| Crystal | Symmetry | Case | Functional | Remark | Result |
|---|---|---|---|---|---|
| thermal ALD of ruthenium on the (0001) surface of ruthenium with a (MeCp)2Ru half-cycle followed by the N₂O half-cycle | - | doses: 10 Pa for 2 s then 100 Pa for 10 s, with 5 s purges | a mean-field microkinetic model on rev-vdW-DF2 (worse than guessing on published processes) | this model missed its lab check; the model has no sink for the precursor's carbon, so any that stays limits growth; self-limited growth, with solid C favoured | net GPC (Ru, 300 °C) 0.71 atoms/nm² |
| amorphous InGaZnO₄ generated with a cooling rate of 270 K/ps | - | Zn atom (bonded to 4 O; 3.41 Å from the defect) at interstitial H (charge +1; as a hydroxyl; nearest metals Ga at 2.4 Å, Zn at 2.5 Å, Zn at 2.6 Å, In at 2.9 Å and Zn at 2.9 Å) | LAK on r2SCAN geometries | such values missed their lab check; a learned potential made the glass; includes a lasting rearrangement of the glass | ⁶⁷Zn quadrupole coupling C_Q (eQV_zz/h) -14.3 MHz |
| InAs | - | point defect Sb_As, atoms exchanged with reservoirs of the pure elements | r2SCAN+rVV10 with HSE06 band edges | not checked against measurements | ΔHf (EF = E_VBM + Eg/2) 0.48 eV; favored charge state for the Fermi level at the gap center 0.00 e |
| 2H-WSe₂ | - | point defect Bi_W | r2SCAN+rVV10 with HSE06 band edges | a lower state may be missing; such peaks were too low in GaN; this method missed its lab check on levels | peak photon energy emitted if electron capture by the 0 charge state is radiative 0.93 eV |
| AlCl4 adsorbed on Al/Co-terminated CoAl(110) | - | - | RPBE//rev-vdW-DF2 | the same calculation in rev-vdW-DF2 missed its lab check; a bond is so stretched that an adsorbate may be little more than its pieces; some starts fell apart, so it may be short-lived | formation energy E_f with respect to solid aluminum and gaseous HCl and H₂ -4.78 eV |
| RhCl(PF₃)₂_ads + SiH₃_ads → Rh(PF₃)₂_ads + SiH₃Cl_ads over MnP-type RhSi(011) with Si termination (cell axes b < a < c) | - | - | rev-vdW-DF2 | this method missed its lab check | reaction barrier referenced to the separately adsorbed reactants 0.90 eV |
| SiH2(NHtBu)2 adsorbed on Si(100)-(2×1), with one F on each dimer atom | - | coverage 0.42 × 10¹⁴ cm⁻², molecular state | r2SCAN+rVV10 | - | Bader charge on the adsorbate (net, positive for electron loss) 0.11 e; ΔE_vac on adsorption -0.42 eV |
| a-HfO₂ (6.7 OH/nm²) | - | hexamethyldisilazane adsorbed, lateral cell area: 1.19 nm² | transition-state theory on optB88-vdW//r2SCAN+rVV10 | not checked against measurements; one patch of a glass that a learned potential made | Arrhenius activation energy of molecular desorption at 250 °C 1.11 eV; lg(k_des/s⁻¹), molecular desorption, T = 150 °C 5.7; lg(k_des/s⁻¹), molecular desorption, T = 250 °C 8.3; lg(k_des/s⁻¹), molecular desorption, T = 350 °C 10.0; lg(k_des/s⁻¹), molecular desorption, T = 450 °C 11.2 |
| reaction MoH2(EtCp)2* + H* → MoH2(EtCp)* + EtCpH* on Mo(110) | - | EtCpH: 1-ethylcyclopentadiene | optB88-vdW//rev-vdW-DF2 | the same calculation in rev-vdW-DF2 missed its lab check; a much lower path may exist; only an estimate, as no saddle converged | reaction barrier referenced to the separately adsorbed reactants 2.34 eV |
| InP(110) (clean surface) | - | reaction Ga (adatom) + In (top layer) → Ga (top layer) + In (adatom) (incorporation of an adatom), periodic cell with a 1.47 nm² cross section | r2SCAN+rVV10 | - | change in the cell's outward dipole (with Ga in the top layer, and the In atom that it displaced as an adatom nearby, from the slab with Ga as an adatom) 0.00 e Å |
| HfZrO4 | P-1 | Ga on Zr's site, an ordered alloy, with the pure elements as reservoirs | hybrid DFT (HSE06) | a hybrid suits this metal reservoir poorly; not checked against measurements | ΔHf (EF = E_VBM + Eg/2) 6.39 eV; favored charge state for the Fermi level at the gap center -1 e; energy of formation for net charge +1 with the electron chemical potential at the VBM 6.77 eV; energy of formation for net charge -1 with the electron chemical potential at the VBM 9.12 eV; energy of formation for net charge -3 with the electron chemical potential at the VBM 19.93 eV |
| gas-phase ion-pair formation e⁻ + CoCl2(NHMe2) → CoCl(NHMe2)⁺ + Cl⁻ + e⁻ | - | - | B2GP-PLYP-D3(BJ)//ωB97X-D3(BJ) | not checked against measurements | 0 K thermochemical threshold energy 7.24 eV |
| clean Si0.25Ge0.75(001)-2×1 | - | band of the bend of SiH bonded to two Cl and Si (the lower in wavenumber of 2 such; one mode per cell) at the reacting site after the step SiH2Cl2(g) → SiHCl2* + H* (at the two atoms of one dimer (bare Si and bare Si)), lateral cell size 2.5 nm² | r2SCAN+rVV10 | not checked against measurements; this method's intensities are noisy on Si and Ge, and weak ones by twofold or more; the product may have lower forms | IR intensity per cell from the dynamic dipole normal to the surface 68 km/mol |
| gas-phase reaction e + Co(CO)₂(NO)(NH₃) → NO⁺ + Co(CO)₂(NH₃) + 2e | - | - | r2SCAN-D4//ωB97X-D3(BJ) | not checked against measurements | 0 K thermochemical threshold energy 12.15 eV |
| Nb | - | (Cu_Nb + V_Nb) complex, in the lowest-lying minimum on its diffusion path | DFT (r2SCAN) | the same calculation in PBEsol missed its lab check | relaxation volume -14.0 Å^3 |
| scission of AlHBr* into AlBr* and H* on γ-TiAl(110) terminated by Al | - | - | RPBE//rev-vdW-DF2 | no saddle was found on the path | top of the proposed energy profile, referenced to the adsorbed reactant 0.15 eV |
| Lu₆Ni₂Sn | Immm | r²SCAN geometry, a < b < c setting | r2SCAN + Boltzmann transport with a constant mean free path | this method missed its lab check; the bands' parts of the mean Hall coefficient nearly cancel, so unequal scattering could change even its sign | nH(295 K) from the magnitude of the mean Hall coefficient 4.11 ×10²² cm⁻³; ratio of Hall mobility to mean free path (in nm) at 295 K 0.357 cm²/(V s) |
| WSi₂ | I4/mmm | unsupported (001) film with a thickness of 1.95 nm, made, 15 atomic planes, both surfaces ending in Si 1.29 Å above the adjacent W plane as cut | PBEsol on rescaled r2SCAN geometries | not checked against measurements | E − E_bulk per atom at 0 K 0.242 eV atom⁻¹; excess energy normalized by the nominal surface area at 0 K 2.82 J/m2 |
| amorphous Ga-Zn mixed oxide with a molar Ga-to-Zn ratio of 1:1 | - | Ga atom (bonded to 4 O; 3.94 Å from the defect) at an O vacancy holding two H (charge 0; as two H on metals; the missing O was bonded to 2 Ga and 1 Zn; nearest metals Ga at 1.8 Å, Zn at 1.9 Å, Ga at 2.2 Å, Zn at 3.2 Å and Ga at 3.2 Å) | DFT (r2SCAN) | not checked against measurements; a learned potential made the glass; with the core hole its sign may differ | initial-state Ga 1s binding energy relative to the average for gallium in the defect-free film 0.34 eV; Ga 1s BE shift (initial state only, same atom, defective minus pristine) 0.42 eV |
| Rh_Al substitutional defect at the coincidence interface between RhAl(110) and O-terminated SiO₂(0001) (α-quartz) | - | interface area per antisite atom 1.25 nm², commensurate at 10:6 surface cells, 0° twist, SiO₂ strains 0.9% / -1.1% | DFT (PBEsol) | not checked against measurements; an idealized interface, with no sites tried inside the SiO2; the partner has distorted | lowest segregation energy, referenced to a substitutional site in bulk RhAl (negative values favour segregation) 0.42 eV |
| α-cristobalite SiO₂(101) surface with a single-silanol density of 4.9 nm⁻² | - | reaction O-H* + SiH2(NHtBu)2 → O-SiH2(NHtBu)* + tBuNH2 (first ligand exchange), 1.63 nm² slab cell | transition-state theory on ωB97M-V//r2SCAN+rVV10 with a CCSD(T) cluster correction | r2SCAN+rVV10 missed its lab check on barriers | log10 of the rate coefficient in s⁻¹ for crossing the barrier out of the adsorbed state at 100 °C 6.5; log10 of the rate coefficient in s⁻¹ for crossing the barrier out of the adsorbed state at 200 °C 7.8; log10 of the rate coefficient in s⁻¹ for crossing the barrier out of the adsorbed state at 300 °C 8.6; log10 of the rate coefficient in s⁻¹ for crossing the barrier out of the adsorbed state at 400 °C 9.1 |
| InGaZnO4 (R3m) with Sc on 6.25% of the In sites (7.7×10²⁰ cm⁻³) | - | crystal with Ga and Zn in separate layers, periodic array of neutral dopants, at the undoped r2SCAN lattice, site symmetry 3m | DFT (r2SCAN) | not checked against measurements | average bond length around Sc 2.149 Å; shortest Sc nearest-neighbor distance 2.142 Å; maximum Sc–ligand bond length 2.156 Å; distance of Sc from the ideal lattice position 0.02 Å; average nearest-neighbor distance of the replaced atom in the undoped crystal 2.188 Å |
| Ir(C) Σ11 (113)/[1-10] symmetric tilt grain boundary, fcc Ir host with C at the boundary | - | areal solute density 1/0.86 nm⁻² | DFT (r2SCAN) | this method missed its lab check | min E_seg vs. interstitial solute in bulk Ir (E_seg < 0: segregation favored) -0.56 eV |
| zincblende Si₀.₅Ge₀.₅ | - | point defect Pt_Si, ordered alloy, total magnetic moment 2 μB for q = 0 and 1 μB for q = -1 | DD-r2SCAN | the same atoms are lower as another defect; the spin is unsure | configuration coordinate displacement ΔQ for the 0/-1 transition 3.19 amu^½ Å; max. atomic displacement, 0/-1 0.15 Å |